Simulation summary

We ran Meep, on r2SCAN on Ge2MnPd7 [#139] and found that its contrast of the mask's dense lines is 95.0 % and its mask's difference in best focus between two pitches is 10.3 nm.

When B6Ge2Ni21 [#225] is calculated with Meep, on r2SCAN, the contrast of the mask's dense lines is 94.4 % and the mask's difference in best focus between two pitches is 8.8 nm.

We ran Meep, on r2SCAN on HfRu2Sc [#225] and found that its contrast of the mask's dense lines is 90.6 % and its mask's difference in best focus between two pitches is 9.9 nm.

When La2Pd2Al [C2/c] is calculated with Meep, on r2SCAN, the contrast of the mask's dense lines is 93.3 % and the mask's difference in best focus between two pitches is 12.5 nm.

We ran Meep, on r2SCAN on GaOTi3 [#63] and found that its contrast of the mask's dense lines is 94.7 % and its mask's difference in best focus between two pitches is 8.1 nm.

When CoRu [#51] is calculated with Meep, on r2SCAN, the contrast of the mask's dense lines is 91.9 % and the mask's difference in best focus between two pitches is 14.3 nm.

When G-phase Al12Mn is calculated with Meep, on r2SCAN, the contrast of the mask's dense lines is 92.6 % and the mask's difference in best focus between two pitches is 18.2 nm.

When IrO4Pd [#10] is calculated with Meep, on r2SCAN, the contrast of the mask's dense lines is 97.7 % and the mask's difference in best focus between two pitches is 6.0 nm.

We ran Meep, on r2SCAN on O4PbPd2 [#88] and found that its contrast of the mask's dense lines is 98.6 % and its mask's difference in best focus between two pitches is 6.1 nm.

When Ag5Pd [#65] is calculated with Meep, on r2SCAN, the contrast of the mask's dense lines is 96.4 % and the mask's difference in best focus between two pitches is 10.8 nm.

When Cd9Nd11Rh4 [#65] is calculated with Meep, on r2SCAN, the contrast of the mask's dense lines is 93.3 % and the mask's difference in best focus between two pitches is 13.5 nm.

We ran Meep, on r2SCAN on Co2FeMn [#225] and found that its contrast of the mask's dense lines is 93.1 % and its mask's difference in best focus between two pitches is 14.6 nm.

When Co4Fe3Ge [#123] is calculated with Meep, on r2SCAN, the contrast of the mask's dense lines is 96.3 % and the mask's difference in best focus between two pitches is 5.9 nm.

When GaLa2Ni3 [#166] is calculated with Meep, on r2SCAN, the contrast of the mask's dense lines is 93.5 % and the mask's difference in best focus between two pitches is 12.2 nm.

When La4Ni3O10 [I4/mmm] is calculated with Meep, on r2SCAN, the contrast of the mask's dense lines is 100 % and the mask's difference in best focus between two pitches is 12.3 nm.

We ran Meep, on r2SCAN on Th2PbC [P63/mmc] and found that its contrast of the mask's dense lines is 94.2 % and its mask's difference in best focus between two pitches is 9.3 nm.